PBEsol run on GdCl3 (space group P63/m), +1% uniaxial strain along [0001] finished: strain averaged over the two transverse directions = -0.501 %